First-principles data

Crystal	Space group	System	Theory	Remark	Result
monoclinic HfO2	P21/c	interstitial Fe, net spin 4 μB at charge +2 and 3 μB at charge +1	hybrid DFT (HSE06)	such barriers missed their lab check, and real ones can be far lower	classical thermal barrier for electron capture from the 1D configuration-coordinate model, starting charge state +2 0.53 eV; electron capture barrier from Marcus theory (initial charge state +2) 0.47 eV
intermediate in the gas-phase ligand metathesis Ti(CH3)Cl3 + AlH(CH3)2 → TiH(CH3)Cl2 + Al(CH3)2Cl	-	singlet, with both the old and the new bonds	ωB97X-D3(BJ)	-	r_Ti–Cl (bond cleaved in the reaction) 2.44 Å; Mayer bond order of the Ti–Cl bond broken in the reaction 0.59; r_Al–H (bond cleaved in the reaction) 1.72 Å; Mayer bond order of the Al–H bond broken in the reaction 0.38; Ti-H bond distance (bond that forms during the reaction) 1.77 Å; Mayer bond order of the Ti–H bond formed in the reaction 0.56
(101) face of alpha-cristobalite SiO2 carrying 4.9 hydroxyls per square nanometre as single silanols	-	Al atom (bonded to 2 C and Cl, and to O of the surface) of intact adsorbed AlEt2Cl, coverage 0.61 per nm²	r²SCAN on r²SCAN+rVV10 geometries	-	Al Bader charge (ground state) 2.31 e; final-state partial charge on Al from Bader analysis, including the charge of the core hole 2.40 e; number of electrons gained by the adsorbate on core-hole formation from Bader analysis, which overestimates the charge transfer 0.13
amorphous In-Zn oxide (In:Zn = 2:1)	-	O atom (bonded to 4 In; 2.66 Å from the defect) at an O vacancy holding two H (charge +2; as one H on metal and a hydroxyl; the missing O was bonded to 4 In; nearest metals In at 1.9 Å, In at 2.0 Å, In at 2.4 Å, In at 2.6 Å and In at 3.3 Å)	HSE06 on r²SCAN geometries	such values missed their lab check; a learned potential made the glass; includes a lasting rearrangement of the glass	nuclear quadrupole coupling constant C_Q of ¹⁷O -2.19 MHz